Computed values

| crystal | case | method | remark | result |
|---|---|---|---|---|
| polar orthorhombic HfO2 with Ce substituting for 6.25% of the cations | (001) film at +2% biaxial strain, one quasi-random Hf30Ce2O64 cell, uniform polarization reversal with the polar and spacer layers swapping roles | PBEsol | not checked against measurements | switching barrier 16.0 meV per formula unit; energy of the reversed state relative to the start, with the dopants left in place 0.0 meV per formula unit; spontaneous polarization (half the charge switched along c) 44.7 μC/cm² |
| polar orthorhombic (Pca21) ZrO2 with Mn on 6.25% of the cation sites and compensating vacancies on 3.12% of the O sites | stress-free, one quasi-random Zr30Mn2O62 cell, uniform polarization reversal with the polar and spacer layers swapping roles | HSE06 on r2SCAN+rVV10 geometries | not checked against measurements | switching barrier 45.8 meV per formula unit |
| polar o-Hf0.5Zr0.5O2 with 3.12% of the cations replaced by Ca and 1.56% of the O sites left vacant as compensation | (001) film at +2% biaxial strain, one quasi-random Zr16Hf15CaO63 cell, uniform polarization reversal with oxygen crossing the cation planes, through Pbcm | r2SCAN | not checked against measurements | switching barrier 171.2 meV per formula unit; energy of the reversed state relative to the start, with the dopants left in place 0.8 meV per formula unit; spontaneous polarization (half the charge switched along c) 70.6 μC/cm² |
| polar o-Hf0.5Zr0.5O2 with 6.25% of the cations replaced by Sc and 1.56% of the O sites left vacant as compensation | (001) film at -2% biaxial strain, one quasi-random Hf15Zr15Sc2O63 cell, uniform polarization reversal with the polar and spacer layers swapping roles | r2SCAN | not checked against measurements | switching barrier 57.1 meV per formula unit; energy of the reversed state relative to the start, with the dopants left in place 18.1 meV per formula unit; spontaneous polarization (half the charge switched along c) 54.3 μC/cm² |
| polar orthorhombic ZrO2 with Ge substituting for 6.25% of the cations | (111) film at +2% biaxial strain, one quasi-random Zr30Ge2O64 cell, uniform polarization reversal with the polar and spacer layers swapping roles | r2SCAN | not checked against measurements; the polar phase is strongly distorted | switching barrier 5.2 meV per formula unit; energy of the reversed state relative to the start, with the dopants left in place 0.0 meV per formula unit; spontaneous polarization (half the charge switched along c) 31.9 μC/cm² |
| polar o-Hf0.5Zr0.5O2 with 6.25% of the cations replaced by Y and 1.56% of the O sites left vacant as compensation | (001) film at -2% biaxial strain, one quasi-random Hf15Zr15Y2O63 cell, uniform polarization reversal through the tetragonal structure | PBEsol | not checked against measurements | switching barrier 41.2 meV per formula unit; energy of the reversed state relative to the start, with the dopants left in place 16.8 meV per formula unit; spontaneous polarization (half the charge switched along c) 54.5 μC/cm² |
| polar o-ZrO2 with 12.5% of the cations replaced by Sb and 3.12% of the O sites left vacant as compensation | stress-free, one quasi-random Zr28Sb4O62 cell, uniform polarization reversal through the tetragonal structure | PBEsol | not checked against measurements; probably an upper bound | switching barrier 32.7 meV per formula unit |
| polar orthorhombic ZrO2 with Ce substituting for 6.25% of the cations | (111) film at 0% biaxial strain, one quasi-random Zr30Ce2O64 cell, lowest unconstrained path found for polarization reversal in 32 formula units | LDA | not checked against measurements | switching barrier 25.3 meV per formula unit |
| polar o-HfO2 with 6.25% of the cations replaced by Al and 1.56% of the O sites left vacant as compensation | (111) film at +1% biaxial strain, one quasi-random Hf30Al2O63 cell, uniform polarization reversal with oxygen crossing the cation planes, through Pbcm | PBEsol | not checked against measurements | switching barrier 165.2 meV per formula unit; energy of the reversed state relative to the start, with the dopants left in place 16.4 meV per formula unit; spontaneous polarization (half the charge switched along c) 73.1 μC/cm² |
| polar o-ZrO2 with 6.25% of the cations replaced by Y and 1.56% of the O sites left vacant as compensation | (001) film at -1% biaxial strain, one quasi-random Zr30Y2O63 cell, lowest unconstrained path found for polarization reversal in 32 formula units | HSE06 on r2SCAN+rVV10 geometries | not checked against measurements | switching barrier 26.5 meV per formula unit |
| Ge-doped wurtzite AlN with Ge on 18.8% of cation sites and charge-compensating vacancies on 6.25% of cation sites | stress-free, one quasi-random Al36Ge9N48 cell, uniform polarization reversal through the layered hexagonal structure | LDA | not checked against measurements | switching barrier 188.3 meV per formula unit; energy of the reversed state relative to the start, with the dopants left in place 9.9 meV per formula unit; spontaneous polarization (half the charge switched along c) 136.7 μC/cm² |
| polar orthorhombic (Pca21) HfO2 with Sr on 3.12% of the cation sites and compensating vacancies on 1.56% of the O sites | (111) film at +1% biaxial strain, one quasi-random Hf31SrO63 cell, uniform polarization reversal with oxygen crossing the cation planes, through Pbcm | LDA | not checked against measurements | switching barrier 163.9 meV per formula unit; energy of the reversed state relative to the start, with the dopants left in place 0.0 meV per formula unit; spontaneous polarization (half the charge switched along c) 66.7 μC/cm² |